DFT results

Task: estimate the RPBE result for Ni on the Ti sublattice at the (011) twin in C54 TiSi2 (0.88 solute atoms per nm², with a the shortest axis and c the longest) (remark: not checked against measurements).
Answer: E_seg at the most stable site vs. the same site type in bulk TiSi2 (negative if bound) -0.07 eV